Computed values

1. tungsten silicide W3Si4 [I4/mmm]: r²SCAN mass per unit volume 11.47 g/cm3, cohesive energy of the solid 6.35 eV/atom, N(E_F) 0.148 per eV per atom
2. Ba2SbBr [R-3m]: r²SCAN+rVV10 mass per unit volume 4.76 g/cm3, decomposition energy ΔE_d (compound minus competing phases) 29 meV per atom, cohesive energy of the solid 3.98 eV/atom
3. Al2V2Re2O15 [R-3m]: LDA mass per unit volume 3.93 g/cm3
4. Ir2LaB2C [I4/mmm]: r²SCAN mass per unit volume 11.74 g/cm3, decomposition energy ΔE_d (compound minus competing phases) 68 meV per atom, cohesive energy of the solid 7.00 eV/atom, N(E_F) 0.37 per eV per atom
5. cesium copper arsenide CsCu4As2 [P63/mmc]: r²SCAN+rVV10 mass per unit volume 6.68 g/cm3, decomposition energy ΔE_d (compound minus competing phases) 9 meV per atom, cohesive energy of the solid 3.56 eV/atom, N(E_F) 0.28 per eV per atom
6. ThCr2Si2-type Pd2SrSb2 [I4/mmm]: r²SCAN+rVV10 mass per unit volume 7.71 g/cm3, decomposition energy ΔE_d (compound minus competing phases) 15 meV per atom, cohesive energy of the solid 4.10 eV/atom, N(E_F) 0.35 per eV per atom
7. rhodium lead telluride Rh2PbTe [P-6m2]: r²SCAN mass per unit volume 11.13 g/cm3, decomposition energy ΔE_d (compound minus competing phases) 38 meV per atom, cohesive energy of the solid 4.25 eV/atom, N(E_F) 0.56 per eV per atom
8. B2 MgTm: r²SCAN mass per unit volume 6.11 g/cm3, N(E_F) 1.12 per eV per atom